We ran r²SCAN on Li solute in VN (P-6m2, No. 187) (rich limits set by the pure elements or spontaneous vacancies, ignoring other compounds) (remark: this method missed its lab check; this route is in doubt) and found that its equilibrium E_a for V-vacancy-assisted diffusion from the ground-state site, V-rich is 6.32 eV and its equilibrium E_a for V-vacancy-assisted diffusion from the ground-state site, N-rich is 3.61 eV.